A nitrogen-for-oxygen substitution (N$_\text{O}$) in hafnon (HfSiO$_4$) (net spin 2 μB at charge +3 and 1 μB at charge +2, in a metastable form at charge +2) was studied in DFT-HSE06 (remark: one charge is never the lowest (negative U); the same atoms are lower as another defect; the spin is unsure), where its (2+/3+) charge transition level above the VBM equals 1.61 eV and its (2+/3+) charge transition level below the CBM equals 5.64 eV.